Computed values

Compound	Symmetry	Case	Method	Remark	Isotropic ⁹¹Zr hyperfine coupling a [MHz]
monoclinic zirconium oxide	P21/c, no. 14	hafnium–nitrogen complex (HfZr–NO), charge +2, spin 1/2, on the O site with 3 Zr at a mean 2.09 Å, about C1 symmetry, nucleus: Zr with 7 O at 2.03 to 2.29 Å, 3.12 Å from the atom with the most spin	PBEsol on HSE06 geometries	the isotropic part is numerically unsure by about 3 MHz; the isotropic part lacks core polarization	-19.8